Computed values

Formula	Space group	System	Functional	Wavenumber of the lowest-lying optical phonon at the Brillouin zone centre (negative if imaginary) [cm⁻¹]
tetragonal WSi$_{2}$	-	-0.5% biaxial strain in the (100) plane	MACE-MPA-0 (machine-learned potential)	245.8
Na$_{2}$OsBr$_{6}$	Fm-3m	-	DFT-PBEsol	-58.85